CCSD(T)//ωB97X-D3(BJ) predicts that the gas-phase ion-pair formation e⁻ + SnH3(tBu) → SnH2(tBu)⁺ + H⁻ + e⁻ (remark: not checked against measurements) has a thermochemical threshold Eth(0 K) of 9.37 eV.
ωB97M-V//ωB97X-D3(BJ) predicts that the gas-phase dissociative ionization e⁻ + SnH(OMe)2 → Sn(OMe)2 + H⁺ + 2 e⁻ (remark: not checked against measurements) has a thermochemical threshold Eth(0 K) of 14.36 eV.